Calculated properties

* Hf1 O2 (space group No. 29), Ti-on-Hf substitution complexed with a Hf vacancy: r²SCAN (remark: the host may rearrange around Ti_Hf–v_Hf(0); Ti_Hf–v_Hf can rearrange into a lower defect) metastable (+/0) level relative to the valence band maximum -0.54 eV
* ordered Hf₀.₅Zr₀.₅O₂ (space group No. 7), Mg-on-Hf substitution complexed with an Y-on-Zr substitution, ordered alloy phase: PBE0 metastable (-/2-) level relative to the valence band maximum 1.74 eV, metastable (2-/3-) level relative to the valence band maximum 1.71 eV
* α-quartz SiO2 (space group P3221), As on Si's site next to Zr on Si's site: r²SCAN (remark: the host may rearrange around As_Si–Zr_Si(-1)) metastable (0/-) level relative to the valence band maximum 2.85 eV
* m-ZrO₂, Sr-on-Zr substitution complexed with a Ta-on-Zr substitution: HSE06 (remark: the host may rearrange around Sr_Zr–Ta_Zr(+1)) metastable (+/0) level relative to the valence band maximum 1.20 eV, metastable (+/0) level's depth below the conduction band minimum 4.01 eV
* InGaZnO4 (space group P2/m), Si on Ga's site next to a vacancy of Zn, an ordered alloy: HSE06 (remark: the host may rearrange around Si_Ga–v_Zn(+2); a lower state of Si_Ga–v_Zn(+2) may be missing) metastable (2+/+) level relative to the valence band maximum 0.99 eV, metastable (2+/+) level's depth below the conduction band minimum 1.99 eV
* beta-Ga₂O₃, Mg-on-Ga substitution complexed with an O vacancy: r²SCAN metastable (+/0) level relative to the valence band maximum 2.45 eV, metastable (0/-) level relative to the valence band maximum 1.70 eV
* α-Al₂O₃, Si-on-Al substitution complexed with a Zr-on-Al substitution: r²SCAN metastable (2+/+) level relative to the valence band maximum 4.84 eV, metastable (+/0) level relative to the valence band maximum 4.39 eV, metastable (0/-) level relative to the valence band maximum 6.66 eV, metastable (-/2-) level relative to the valence band maximum 6.59 eV